Computed values

| crystal | symmetry | theory | heat of formation [eV/atom] |
|---|---|---|---|
| HfTiSe₄ | Imma, #74 | PBE | -1.26 |
| GeSi₅N₈ | R3̄m, #166 | MACE-MPA-0 (machine-learned potential) | -0.82 |
| Cd3HgSe2Te2 | Pmm2 | MACE-MPA-0 (machine-learned potential) | -0.46 |
| Sc₂Sb₂Se₃Te₃ | Cm, #8 | PBE+D3(BJ) | -0.77 |